Calculations on Al₂B₂AsP₂Sb (P1, No. 1) with LAK (remark: doubtful: it includes the strain energy of another functional's geometry) yield an energy of mixing from Al2B2As3Sb and Al2B2P3Sb in the Cm structure of -14.01 meV/atom.